DFT results

We ran DFT-r2SCAN on the C(P) defect in zinc blende AlP (F-43m) (in the q = -1 charge state) and found that its radial distance R of the 4 nearest Al atoms from C is 2.00 angstrom and its C–Al bond-stretching stiffness for each of the 4 Al atoms closest to C is 7.5 eV/Å². We ran DFT-PBEsol on the C(Sb) defect in B3 AlSb (in the q = -1 charge state) and found that its radial distance R of the 4 nearest Al atoms from C is 2.05 angstrom and its C–Al bond-stretching stiffness for each of the 4 Al atoms closest to C is 5.9 eV/Å².